{"compound": "Cd2Zn2S3Te", "space_group": "P3m1", "system": "(11-20) surface, 10.1 Å film", "method": "PBEsol+D3", "remark": "doubtful: it includes the strain energy of another functional's geometry", "surface formation energy [J m-2]": 0.43}
{"compound": "bcc indium (1 1 0) surface", "system": "5.4 Å slab", "method": "GGA-PBE", "surface formation energy [J m-2]": 0.32, "measured": "In (I4/mmm): mean surface energy = 0.63 J/m² (generally measured just below the melting point)"}
{"compound": "MgZnTe2", "space_group": "R3m", "system": "(11-20) surface, 4.4 Å film", "method": "PW91", "remark": "doubtful: it includes the strain energy of another functional's geometry", "surface formation energy [J m-2]": 0.22}
{"compound": "B11 TiCu (1 0 1) surface", "system": "13.8 Å slab", "method": "PET-OMAD-S (machine-learned potential)", "surface formation energy [J m-2]": 2.32}
{"compound": "CdZnS2 (11-20) surface", "space_group": "R3m", "system": "9.8 Å slab", "method": "PET-OMAD-S (machine-learned potential)", "surface formation energy [J m-2]": 0.36}
{"compound": "Mg2CdZnO4", "space_group": "P3m1", "system": "(11-20) surface, 8.4 Å film", "method": "MACE-MPA-0+D3(BJ) (machine-learned potential)", "surface formation energy [J m-2]": 1.27}
{"compound": "beta-Sn", "space_group": "I41/amd", "system": "(110) surface, 16.5 Å film", "method": "RPBE", "surface formation energy [J m-2]": 0.40, "measured": "Sn (I41/amd): mean surface energy = 0.673 J/m² (at melting point, in vacuum, zero creep)"}
{"compound": "Ga2AlAs3 (1 0 0) surface", "space_group": "Imm2", "system": "10.1 Å slab", "method": "GGA-PBEsol", "surface formation energy [J m-2]": 0.74}
{"compound": "zinc-blende aluminum nitride (1 1 0) surface", "system": "7.7 Å slab", "method": "PET-OMAD-S (machine-learned potential)", "surface formation energy [J m-2]": 2.36}
{"compound": "In2CS (11-20) surface", "space_group": "R3m", "system": "3.8 Å slab", "method": "GGA-PBE", "surface formation energy [J m-2]": 0.61}
{"compound": "HfZrN2 (11-20) surface", "space_group": "P-6m2", "system": "4.7 Å slab", "method": "GGA-PBEsol", "surface formation energy [J m-2]": 2.81}
{"compound": "MgSnS2 (1 1 0) surface", "space_group": "P4/mmm", "system": "5.6 Å slab", "method": "PET-OMAD-S (machine-learned potential)", "surface formation energy [J m-2]": 0.22}